We ran r²SCAN on Sn3Si6C (space group Imm2, orthorhombic) (+1% biaxial strain in the (001) plane) and found that its V/N is 22.0 Å³ per atom.
We ran r²SCAN on CuBa2O2F (space group R-3m, rhombohedral) (+2% biaxial strain in the (0001) plane) and found that its ε_⊥ (normal to the (0001) plane) is -3.731 %.
We ran HSE06 on copper scandium aluminum selenide (Cu2ScAlSe4) (space group I-42m, tetragonal) (+1% biaxial strain in the (001) plane) and found that its calculated minimum direct band gap is 2.423 eV, its strain energy is 1.010 meV per atom and its half-trace of the in-plane stress tensor (compression negative) is 0.692 GPa.
We ran r²SCAN on CsVOBrCl3 (space group P1) (+2% biaxial strain in the (100) plane) and found that its strain energy is 0.880 meV per atom and its half-trace of the in-plane stress tensor (compression negative) is 0.236 GPa.
When ordered Rb0.5Na0.5Br (space group P4/nmm, tetragonal) is calculated with LDA, the V/N is 32.9 Å³ per atom.
We ran SevenNet-0 (machine-learned potential) on NaFe2IO6 (space group R3) and found that its bulk elastic modulus is 73 GPa.
We ran GGA-PBEsol on titanium tungsten niobium carbide (TiW2NbC4) (space group Pmm2, orthorhombic) (remark: without LO-TO splitting) and found that its highest optical phonon frequency at Γ is 691 1/cm.
When SnIn2STe2 (space group P3m1, trigonal) is calculated with rev-vdW-DF2, the min. optical phonon freq. at Γ (imag. as negative) is 50.30 1/cm.